DFT results

## Ba2GaTaO6 (Fm-3m, No. 225)
HSE06 results
bulk elastic modulus: 172 GPa

## ordered BeS0.5Se0.5 (P-4m2, No. 115), under uniaxial strain of +1.6% in the [110] direction
PBEsol results
volume: 15.6 Å³ per atom